Simulation summary

Formula	Case	Functional	Remark	Result
the aqueous cleavage of the Si-Si bond of Si(GeH3)2(OH)-SiH3 (a cluster model of SiGe) by water	3 further explicit waters, in pure water, direct path with no adduct	r2SCAN-D4/SMD//B3LYP-D4	this method missed its lab check	ΔG(separated reactants → reactant complex) at 25 °C 9.7 kJ/mol; G_rel of TS1 (Si-O formation, Si-Si scission, H transfer, T = 25 °C, isolated reactants as zero) 102.7 kJ/mol; free energy at 25 °C of the bond-cleaved intermediate with a new group on the centre, relative to the isolated reactants 85.4 kJ/mol; relative free energy of the second transition structure (H transfer) at 25 °C, with the sum of the isolated reactants set to zero 81.6 kJ/mol; Gibbs free energy of the product complex relative to the separated reactants at 25 °C -67.1 kJ/mol
step from cyclo[CH(O)CH2CH2CHCHCH]* and O* (initial state) to cyclo[CCHCH(O)CH2CH2CH]* and OH* (final state) on the W(110) facet	-	RPBE//rev-vdW-DF2	-	activation barrier from reactants adsorbed at infinite separation 1.52 eV